DFT results

amorphous InGaZnO4 quenched at 270 K/ps, O atom (bonded to 1 In and 2 Zn; 3.23 Å from the defect) at interstitial H (charge +1; as a hydroxyl; nearest metals In at 2.4 Å, In at 2.6 Å, Zn at 2.8 Å, Zn at 2.8 Å and Ga at 2.8 Å)
functional: HSE06 on r²SCAN geometries
remark: such values missed their lab check; a learned potential made the glass
¹⁷O QCC (C_Q): 5.72 MHz